[PBEsol on HSE06 bands + spin-orbit coupling] AlBAs2 (space group P-4m2), +1% biaxial strain in the (001) plane: average hole mobility in the strained plane at room temperature = 800.9 cm2/V·s